Compound & Space group & Functional & Result \\
\hline
Sb$_2$TeS$_2$ & R$\bar{3}$m, no. 166 & r²SCAN+rVV10 shifted to the HSE06 gap & long-wavelength refractive index 4.66; high-frequency dielectric constant ε$_∞$ 21.7; refractive index at 589 nm 6.17; zero-frequency electronic birefringence Δn(0) 0.328; Δn(589 nm) 1.403; energy at which direct absorption first reaches 1 per micrometre 1.29 eV \\
CrTiO$_3$ & P1, no. 1 & r²SCAN+U shifted to the HSE06 gap & long-wavelength refractive index 2.48; high-frequency dielectric constant ε$_∞$ 6.16; refractive index at 589 nm 3.13; zero-frequency electronic birefringence Δn(0) 0.141; Δn(589 nm) 0.623; energy at which direct absorption first reaches 1 per micrometre 2.15 eV \\
PbSnBr$_4$ & P2/m, no. 10 & r²SCAN shifted to the HSE06 gap+SOC & long-wavelength refractive index 2.29; high-frequency dielectric constant ε$_∞$ 5.26; refractive index at 589 nm 2.46; zero-frequency electronic birefringence Δn(0) 0.092; Δn(589 nm) 0.112; energy at which direct absorption first reaches 1 per micrometre 2.75 eV \\
CaMg$_{30}$MnO$_{32}$ & P4/mmm, no. 123 & r²SCAN+U shifted to the HSE06 gap & long-wavelength refractive index 1.71; high-frequency dielectric constant ε$_∞$ 2.92; refractive index at 589 nm 1.73; zero-frequency electronic birefringence Δn(0) 0.000; Δn(589 nm) 0.000; Abbe no. 62 \\